Computed values

4H-silicon carbide, Ga substitutional on Si (site 2 of 2), 1 in 16
functional: PBE+D3(BJ)
remark: doubtful: it includes the strain energy of another functional's geometry
substitution energy: 2.7 eV

WP in P-6m2, S substituting for P, 1 in 18
functional: PBEsol
substitution energy: 0.8 eV

2H-molybdenum(IV) sulfide in P6_3/mmc, P substitutional on S, under +0.75% of biaxial strain in the (0001) plane, 1 in 16
functional: r²SCAN+D3(BJ)-ATM+SOC
substitution energy: 1.9 eV

IGZO in R3m, N substitutional on O (next to 1 Ga and 3 Zn), 1 in 16
functional: PBE
substitution energy: 4.7 eV

Zn2HgCdS4 in P3m1, Mn substitutional on Zn (site 2 of 2), 1 in 8
functional: PBEsol
substitution energy: 0.7 eV

Ti2CuS4 in I4_1/amd, Zr substitutional on Ti, 1 in 8
functional: PBE
remark: doubtful: it includes the strain energy of another functional's geometry
substitution energy: -0.5 eV

CuAu-I ordered In0.5Ga0.5As, Si substitutional on Ga, 1 in 8
functional: r²SCAN
remark: doubtful
substitution energy: 1.6 eV

B3BiAsSb in P3m1, Si substitutional on As, 1 in 4
functional: revPBE
remark: doubtful: it includes the strain energy of another functional's geometry
substitution energy: 0.1 eV

TaTiC2 in P4/mmm, Mn substitutional on Ti, 1 in 8
functional: PBEsol
substitution energy: 3.2 eV

HfMg2SiAs4 in I-4, In substitutional on Si, 1 in 4
functional: PET-OMat-S (machine-learned potential)
substitution energy: 0.2 eV

Bi3SbSe3Te3 in P1, Pb substituting for Bi (site 1 of 3), 1 in 9
functional: optB86b-vdW
remark: doubtful: it includes the strain energy of another functional's geometry
substitution energy: 0.1 eV

defect chalcopyrite zinc thiogallate, Al substitutional on Zn, 1 in 5
functional: r²SCAN
substitution energy: 1.1 eV

CoAg3Al6 in P3m1, Cd substituting for Al (next to 1 Co), 1 in 18
functional: optB88-vdW
remark: doubtful: it includes the strain energy of another functional's geometry
substitution energy: 0.2 eV

ZnCdSeTe in R3m, Cu substitutional on Cd, 1 in 7
functional: PBEsol
substitution energy: 1.3 eV

Cu3YBa2O8 in P4/mmm, Cs substitutional on Ba, 1 in 4
functional: PBE
substitution energy: 5.3 eV

Cu2HgSiSe4 in I-4, Bi substituting for Si, 1 in 4
functional: SevenNet-l3i5+D3(BJ) (machine-learned potential)
substitution energy: 0.9 eV

Cd3S2Se in P3m1, Ga substitutional on Cd (site 5 of 6), 1 in 18
functional: LDA
remark: doubtful: it includes the strain energy of another functional's geometry
substitution energy: 0.7 eV

ScYF6 in Fm-3m, Zr substitutional on Y, 1 in 4
functional: revPBE
remark: doubtful: it includes the strain energy of another functional's geometry
substitution energy: 3.3 eV

SnSi2Ge3 in Cm, C substitutional on Ge (next to 2 Si and 2 Sn), under +2.4% of biaxial strain in the (001) plane, 1 in 15
functional: LAK
remark: doubtful: it includes the strain energy of another functional's geometry
substitution energy: 2.1 eV

CdI2, Tl substituting for Cd in a sheet, 1 in 12
functional: BLYP+D3(BJ)
remark: doubtful: it includes the strain energy of another functional's geometry
substitution energy: 0.9 eV

ZnCdMgO3 in Imm2, Sb substitutional on Cd, 1 in 5
functional: PBEsol
remark: doubtful: it includes the strain energy of another functional's geometry
substitution energy: 1.1 eV

ScBS3 in I-4m2, Si substitutional on B, 1 in 5
functional: LDA
remark: doubtful: it includes the strain energy of another functional's geometry
substitution energy: -1.4 eV

Rh2ThSi2 in I4/mmm, Ga substitutional on Si, 1 in 10
functional: SevenNet-l3i5 (machine-learned potential)
substitution energy: 0.5 eV

TiTa3C4 in Pm-3m, Cl substitutional on C (next to 6 Ta), 1 in 16
functional: r²SCAN
remark: doubtful
substitution energy: 3.4 eV

indium germanate in Fd-3m, Sn substitutional on In, 1 in 8
functional: PBE
remark: doubtful: it includes the strain energy of another functional's geometry
substitution energy: 1.0 eV

ordered AlSe0.5S0.5, P substitutional on Se in a sheet, 1 in 9
functional: PBE+D3(BJ)
remark: doubtful: it includes the strain energy of another functional's geometry
substitution energy: 1.9 eV

BiSbS3, Sn substitutional on Bi in a sheet, 1 in 4
functional: PBE
substitution energy: 0.3 eV

MgCu2-type Rh2Ba, Rb substitutional on Ba, 1 in 8
functional: SevenNet-l3i5 (machine-learned potential)
substitution energy: 1.9 eV

Mo3VTe8 in Pm, P substitutional on Te (site 4 of 8), 1 in 16
functional: LDA
remark: doubtful: it includes the strain energy of another functional's geometry
substitution energy: 0.3 eV

TiZr2HfSi4 in Pm, Nb substitutional on Ti, 1 in 4
functional: MACE-MPA-0 (machine-learned potential)
substitution energy: 0.2 eV

GeSi9 in Cm, Ga substituting for Si (site 1 of 5), 1 in 27
functional: LDA
remark: doubtful: it includes the strain energy of another functional's geometry
substitution energy: 0.6 eV

PdPtSi2 in Pmn2_1, Ge substitutional on Si (site 1 of 2), 1 in 16
functional: LDA
substitution energy: 0.3 eV